Simulation summary

compound  symmetry  method  result
tetragonal LiAgO  I4/mmm  DFT-r2SCAN  electron band mass 0.70 mₑ
tetragonal Sc5ZrIr4  P4/mmm  DFT-r2SCAN  mean atomic volume 18.0 Å3/atom
tetragonal FeRh6Cu  P4/mmm  DFT-r2SCAN  imaginary part of the interband dielectric function at 3 eV 14; imaginary part of the interband dielectric function at 5 eV 4.8
orthorhombic BiMgTaO5  Pbca  DFT-HSE06  calculated Eg^dir 4.45 eV; calculated band gap with SOC 3.98 eV; calculated smallest same-k valence-to-conduction gap with SOC 4.09 eV